DFT results

SevenNet-0+D3(BJ) (machine-learned potential) predicts that AlZn₂NS₂ (space group Cmc2₁) has a shear modulus (Hill average) of 35.35 GPa, a Young's modulus (Hill average) of 94.10 GPa, a Poisson's ratio (Hill average) of 0.331, a longitudinal speed of sound in a polycrystal of 5.886 km/s, a transverse speed of sound in a polycrystal of 2.958 km/s and an elastic Debye temperature of 390.6 K.

PET-OMAD-S (machine-learned potential) gives Na₂CaSe₂ (space group P3̄m1) a shear modulus (Hill average) of 19.35 GPa, a Young's modulus (Hill average) of 48.71 GPa, an elastic constant C11 of 59.81 GPa, an elastic constant C12 of 24.50 GPa, an elastic constant C13 of 21.79 GPa and an elastic constant C33 of 49.16 GPa.

PBEsol gives ZnCd₄SeTe₄ (space group Cm) a shear modulus (Hill average) of 15.92 GPa, a Young's modulus (Hill average) of 42.68 GPa, a Poisson's ratio (Hill average) of 0.341, a longitudinal speed of sound in a polycrystal of 3.364 km/s and a transverse speed of sound in a polycrystal of 1.654 km/s.

MACE-MPA-0 (machine-learned potential) predicts that NiAlO₃ (space group R3c) has a shear modulus (Hill average) of 69.66 GPa, a Young's modulus (Hill average) of 185.3 GPa, an elastic constant C11 of 283.0 GPa, an elastic constant C12 of 160.5 GPa, an elastic constant C13 of 105.1 GPa and an elastic constant C33 of 325.1 GPa.

PET-OMat-S (machine-learned potential) gives GaRh₂Fe (space group P4/mmm) a shear modulus (Hill average) of 70.27 GPa, a Young's modulus (Hill average) of 186.5 GPa, an elastic constant C11 of 238.8 GPa, an elastic constant C12 of 148.9 GPa, an elastic constant C13 of 151.8 GPa and an elastic constant C33 of 237.0 GPa.

PET-MAD-S 1.6 (machine-learned potential) predicts that Al₂ZnGeN₄ (space group I4̄2m) has a shear modulus (Hill average) of 119.7 GPa, a Young's modulus (Hill average) of 297.7 GPa, an elastic constant C11 of 286.8 GPa, an elastic constant C12 of 144.7 GPa, an elastic constant C13 of 149.5 GPa and an elastic constant C33 of 283.6 GPa.

PET-OMat-S (machine-learned potential) predicts that MnGa₄CuSe₈ (space group R3m) has a shear modulus (Hill average) of 20.74 GPa, a Young's modulus (Hill average) of 55.96 GPa, an elastic constant C11 of 97.78 GPa, an elastic constant C12 of 44.85 GPa, an elastic constant C13 of 40.37 GPa and an elastic constant C33 of 110.7 GPa.

PET-OMat-S (machine-learned potential) gives PbPtH₆ (space group R3̄m) a shear modulus (Hill average) of 18.92 GPa, a Young's modulus (Hill average) of 48.76 GPa, an elastic constant C11 of 69.45 GPa, an elastic constant C12 of 20.91 GPa, an elastic constant C13 of 23.23 GPa and an elastic constant C33 of 72.65 GPa.